DFT results

With r²SCAN, we obtain for EuIn2 (P6_3/mmc) a formation energy from the elements of -0.65 eV atom⁻¹.

With r²SCAN, we obtain for Li2MnHf2Se6 (C2/m) a shortest Hf–Se distance of 2.67 Å, a shortest Mn–Se distance of 2.69 Å and a shortest Li–Se distance of 2.73 Å.

Calculations on ordered Zr0.5Ti0.5Rh (Cmcm) with r²SCAN yield a reflectance at 450 nm of 50 %, a reflectance at 550 nm of 47 %, a reflectance at 633 nm of 53 % and a reflectance at 650 nm of 54 %.

With r2SCAN+rVV10, we obtain for LaYGeS (R3m) an Im ε_inter at ħω = 0.5 eV of 19, an Im ε_inter at ħω = 0.75 eV of 16, an Im ε_inter at ħω = 1 eV of 15, an Im ε_inter at ħω = 1.25 eV of 13, an Im ε_inter at ħω = 1.5 eV of 12 and an Im ε_inter at ħω = 2 eV of 8.7.